DFT results

Calculations on KNa₂H₃ (space group Immm) with PBEsol yield a Debye temperature (elastic) of 376.7 K.
With PBEsol, we obtain for Ta3NbC2 (space group Pm) a lowest zone-center optical phonon frequency (negative if imaginary) of 133.3 cm-1, an electron-phonon coupling strength λ of 0.182 and a mean free path of electrons at 300 K of 15.89 nm.
With vdW-DF-C09, we obtain for LaSeCl (space group F4̄3m) a Poisson's ratio (Hill) of 0.363, a speed of sound (longitudinal, polycrystalline) of 4.176 km s⁻¹, a S-wave velocity of the polycrystalline material of 1.935 km s⁻¹ and a Debye temperature (elastic) of 213.8 K.
With PBEsol, we obtain for Sc₃Zr (space group Pm3̄m) an average volume per atom of 23 Å^3/atom.
Calculations on InCuHfSe3 (space group Cmcm) with optB88-vdW (remark: doubtful) yield an electron band mass of 0.46 mₑ.
Calculations on GaSF (space group P3m1) with vdW-DF-cx yield a calculated energy band gap of 3.3 eV.
Calculations on PoCl (space group C2/m) (+2.25% biaxial strain parallel to (001), zero out-of-plane strain) with LDA+SOC yield a calculated energy band gap of 0.5 eV.
With PBEsol, we obtain for InAuNiSn (space group P3m1) ((112̄0) in-plane biaxial strain of -0.75%) an electrical resistivity at 300 K of 8 uOhm cm.
With HSE06, we obtain for ordered BaScAs₀.₅P₀.₅ (space group Imma) a heat of formation of -1.1 eV/atom.
Calculations on MgGeAsP (space group I212121) with LDA yield an electron band mass of 0.12 mₑ.
Calculations on CuGaSTe (space group I2₁2₁2₁) with LDA yield an average volume per atom of 22 Å^3/atom.
With PBEsol, we obtain for Pb₂Zn₃Se₃Te₂ (space group R3m) (remark: doubtful: the gap is so narrow that the bands may be inverted) a directional harmonic mean hole mass ⟨1/m_h*⟩⁻¹ of 0.332 mₑ.
Calculations on GaB2P3 (space group P3m1) with r2SCAN yield a lowest zone-center optical phonon frequency (negative if imaginary) of 114.0 cm-1.
With LDA, we obtain for NbNi₂ (space group Cmcm) (remark: doubtful: it includes the strain energy of another functional's geometry) a heat of formation of -0.2 eV/atom.
With HSE06, we obtain for ordered In₀.₆Ga₀.₂Al₀.₂N (space group R3m) (remark: doubtful: it includes the strain energy of another functional's geometry) a heat of formation of -0.3 eV/atom.
Calculations on Hf₂PdIr (space group Fm3̄m) with LDA yield a density of states within about 0.2 eV of the Fermi energy of 0.792 states/eV per atom.
Calculations on CsBrCl₂ (space group R3̄m) with LDA yield a lowest zone-center optical phonon frequency (negative if imaginary) of 70.42 cm-1.
Calculations on Co9CuPd2 (space group Immm) with PBEsol yield a density of states within about 0.4 eV of the Fermi energy of 1.100 states/eV per atom, a spin polarization ratio near the Fermi energy of -70.27 %, a G_H of 99.75 GPa, an E_VRH of 260.3 GPa, a highest Gamma-point phonon wavenumber of the calculated cell of 266.3 cm-1 and a largest atomic spin magnetic moment of 1.751 Bohr magnetons.
With PBEsol, we obtain for Ga₂AlN₂P (space group Imm2) a bulk elastic modulus of 139 GPa.
With r2SCAN, we obtain for Mg2BeP2 (space group P3m1) a heat of formation of -0.6 eV/atom.
With rev-vdW-DF2, we obtain for SbInSe2Te (space group Cm) (remark: doubtful: it includes the strain energy of another functional's geometry) a heat of formation of -0.3 eV/atom.
With r²SCAN+SOC, we obtain for Mg2Zr3In3 (space group C222) (remark: doubtful: it includes the strain energy of another functional's geometry) a heat of formation of -0.2 eV/atom.
With HSE06, we obtain for ordered ZnS₀.₃₇₅Se₀.₁₂₅Te₀.₅ (space group P3m1) a calculated smallest valence-to-conduction band gap at the same k-point of 1.288 eV.
Calculations on LiNbOsSi (space group F4̄3m) with HSE06 yield a heat of formation of -0.6 eV/atom.